First-principles data

compound; symmetry; system; method; remark; energy relative to the R3 order with 100% unlike pairs [meV/atom]
Li2TaNbO6; R3; R3 chemical order, 77% hetero-pairs; r²SCAN; doubtful: it includes the strain energy of another functional's geometry; 58.28